First-principles data

formula	case	theory	remark	result
an O vacancy near the interface of amorphous HfO2 on amorphous InGaZn4O7	1.0 Å into the amorphous HfO2 from interface 1, at a site bonded to 2 Hf + 1 Zn	HISS	one site in one model; one charge is only metastable; the defect moves or rebonds away from this site; not converged with the cell's size; a charge may be bound only by the small cell; a lower structure may be missing; the same calculation in HSE06 missed its lab check	E_t − E_v (+2/+1), a-InGaZn₄O₇ 5.98 eV
O vacancy with added N near the amorphous Al₂O₃/amorphous InGaZn₄O₇ interface	0.1 Å into the amorphous Al2O3 from interface 1	DFT-HSE06	one site in one model; the glass itself may hold the carrier; a lower electronic state wasn't relaxed; includes a wider rearrangement of the stack; this method missed its lab check	E_t − E_v (+3/+2), a-InGaZn₄O₇ 0.66 eV